Simulation summary

Si [Fd-3m], interstitial Cr at the Frank partial of vacancy type, Burgers vector 1/3⟨111⟩, line along ⟨110⟩, fault plane (111), core structure: 5/7 ring, with every atom fourfold, one defect per 15.4 Å of line / HSE06 on r2SCAN geometries (remark: not checked against measurements) / most stable charge state (at the core, Fermi level at mid-gap) 1 e / most stable charge state (in the bulk, Fermi level at mid-gap) 1 e / transition level above the bulk valence band (+1/0, at the core) 0.65 eV
bare (-111) surface of the monoclinic polymorph of HfO₂, ordered monolayer of the carboxylic acid C7HF5O2 (R-COOH → RCOO* + H*, R = pentafluorophenyl, H* on a surface anion), 2.29 molecules per nm², 1 per cell / rev-vdW-DF2 (remark: this kind of calculation missed its lab check) / monolayer thickness (from the uncoated surface's top atom to the molecules', not counting H) 7.0 Å
the gas-phase ligand exchange Hf(N(CH3)2)4 + AlH(CH3)2 → HfH(N(CH3)2)3 + Al(N(CH3)2)(CH3)2 / PW6B95-D3(BJ)//ωB97X-D3(BJ) (remark: not checked against measurements) / reaction enthalpy at 298 K -3.0 kJ/mol
Al₂O₃ on (0001)-oriented Al₀.₂₅Ga₀.₇₅N, Al atom (bonded to 1 H at 1.69 Å and 4 O at 1.80 to 1.88 Å; bonded to the added H; 1.7 Å into the amorphous Al2O3 from the interface at the Ga face (0001) of Al0.25Ga0.75N) at interstitial H (charge -1; 0.3 Å into the amorphous Al2O3 from the interface at the Ga face (0001) of Al0.25Ga0.75N) in a stack / PBEsol ΔSCF on HSE06 geometries (remark: atoms' shifts narrowly missed their lab check; one small model of the interface; the glass has partly ordered; the frozen core made Al's shifts 12% off in test molecules) / core-level Al 2p binding-energy shift (relative to the same atom without the defect) -0.97 eV / initial-state part of the Al 2p shift (relative to the same atom without the defect) -0.73 eV / final-state (screening) part of the Al 2p shift (relative to the same atom without the defect) -0.24 eV